Computed values

formula  space group  system  theory  calculated direct band gap [eV]
CsH  Fm-3m  at the lattice parameters of RbH  HSE06@PBE  2.906
ScCuHfSe4  Imma  -  DFT-HSE06  0.597